Calculated properties

According to r2SCAN+D4, Lu2YC (P-3m1) (remark: the magnetic order is undecided) has a net magnetic moment of 0.06 μB per atom.
At the the study of doping limits (r2SCAN+rVV10, against HSE06's band edges) level, Al2Cu2Te3S (No. 5) shows a n-type doping limit below the conduction-band bottom of 1.15 eV, a p-type doping limit above the valence-band top of -0.15 eV and a lower doping limit of -0.15 eV.